Within rev-vdW-DF2, an ordered monolayer of the carboxylic acid C9H18O2 (R-COOH → RCOO* + ½ H2, R = octyl) on bare Ru(0001) (3.97 molecules per nm², 1 per cell) (remark: not checked against measurements) is found to have an average reaction energy per adsorbate (uncoated surface and gas as reference, negative = favourable) of -1.90 eV, an areal reaction energy ΔE/A (uncoated surface and gas as reference, ΔE < 0 favorable) of -7.6 eV/nm² and a work function of the unfunctionalized surface of 5.35 eV.

Within BEEF-vdW on rev-vdW-DF2 geometries, an ordered monolayer of the amine C18H39N (R-NH2 → RNH2*, R = octadecyl) on bare Co(0001) (5.44 molecules per nm², 2 per cell) (remark: not checked against measurements) is found to have an average reaction energy per adsorbate (uncoated surface and gas as reference, negative = favourable) of -1.48 eV and a work function of the unfunctionalized surface of 5.14 eV.

An ordered monolayer of the phosphonic acid C18H39O3P (R-PO(OH)2 → RPO3H* + H*, R = octadecyl, H* on a surface anion) on clean Cu$_2$O(111) (3.23 molecules per nm², 1 per cell) was studied in BEEF-vdW on rev-vdW-DF2 geometries (remark: not checked against measurements; a non-stoichiometric surface may be more stable; includes a rearrangement of the surface), where its average reaction energy per adsorbate (uncoated surface and gas as reference, negative = favourable) equals -3.18 eV.

Within BEEF-vdW on rev-vdW-DF2 geometries, an ordered monolayer of the phosphonic acid C8H19O3P (R-PO(OH)2 → RPO3H* + H*, R = octyl, H* on a surface anion) on bare α-Al2O3(0001) (5.11 molecules per nm², 1 per cell) (remark: not checked against measurements; protons moved, so the layer isn't quite the equation's product; includes a rearrangement of the surface) is found to have an average reaction energy per adsorbate (uncoated surface and gas as reference, negative = favourable) of -3.18 eV.

An ordered monolayer of the thiol C12H23F3S (R-SH → RS* + H*, R = 12,12,12-trifluorododecyl, H* on a surface anion) on pristine m-WO$_3$(001) (1.84 molecules per nm², 1 per cell) was studied in optB88-vdW on rev-vdW-DF2 geometries (remark: not checked against measurements; protons moved, so the layer isn't quite the equation's product), where its average reaction energy per adsorbate (uncoated surface and gas as reference, negative = favourable) equals -2.33 eV.

An ordered monolayer of the carboxylic acid C13H26O2 (R-COOH → RCOO* + ½ H2, R = dodecyl) on bare Cu(111) surface (3.64 molecules per nm², 1 per cell) was studied in optB88-vdW on rev-vdW-DF2 geometries (remark: not checked against measurements), where its average reaction energy per adsorbate (uncoated surface and gas as reference, negative = favourable) equals -2.01 eV.

An ordered monolayer of the thiol C2H6S (R-SH → RS* + H*, R = ethyl, H* on a surface anion) on pristine m-HfO$_2$($\bar{1}$11) (4.58 molecules per nm², 2 per cell) was studied in BEEF-vdW on rev-vdW-DF2 geometries (remark: not checked against measurements; protons moved, so the layer isn't quite the equation's product), where its average reaction energy per adsorbate (uncoated surface and gas as reference, negative = favourable) equals -0.88 eV.

An ordered monolayer of the thiol C8H18S (R-SH → RS* + H*, R = octyl, H* on a surface anion) on clean (101) facet of anatase-phase TiO$_2$ (5.17 molecules per nm², 2 per cell) was studied in rev-vdW-DF2 (remark: not checked against measurements; protons moved, so the layer isn't quite the equation's product), where its average reaction energy per adsorbate (uncoated surface and gas as reference, negative = favourable) equals -1.33 eV and its areal reaction energy ΔE/A (uncoated surface and gas as reference, ΔE < 0 favorable) equals -6.9 eV/nm².

An ordered monolayer of the phosphonic acid C12H24F3O3P (R-PO(OH)2 → RPO3H* + ½ H2, R = 12,12,12-trifluorododecyl) on bare Mo(110) surface (4.09 molecules per nm², 2 per cell) was studied in optB88-vdW on rev-vdW-DF2 geometries (remark: not checked against measurements), where its average reaction energy per adsorbate (uncoated surface and gas as reference, negative = favourable) equals -4.23 eV.

Within optB88-vdW on rev-vdW-DF2 geometries, an ordered monolayer of the alkene C6H12 (Si-H* + R-CH=CH2 → Si-CH2CH2R*, R = butyl) on Si(111), with one H on each top Si atom (3.91 molecules per nm², 2 per cell) (remark: not checked against measurements) is found to have an average reaction energy per adsorbate (uncoated surface and gas as reference, negative = favourable) of -1.79 eV.

Within optB88-vdW on rev-vdW-DF2 geometries, an ordered monolayer of the phosphonic acid C11H25O3P (R-PO(OH)2 → RPO3H* + ½ H2, R = undecyl) on bare W(110) surface (3.54 molecules per nm², 1 per cell) (remark: not checked against measurements) is found to have an average reaction energy per adsorbate (uncoated surface and gas as reference, negative = favourable) of -3.96 eV.

An ordered monolayer of the thiol C4H10S (R-SH → RS* + ½ H2, R = butyl) on bare Au(111) surface (5.49 molecules per nm², 2 per cell) was studied in BEEF-vdW on rev-vdW-DF2 geometries (remark: not checked against measurements; without the metal adatoms that real thiolates bind; without the herringbone reconstruction), where its average reaction energy per adsorbate (uncoated surface and gas as reference, negative = favourable) equals -0.12 eV.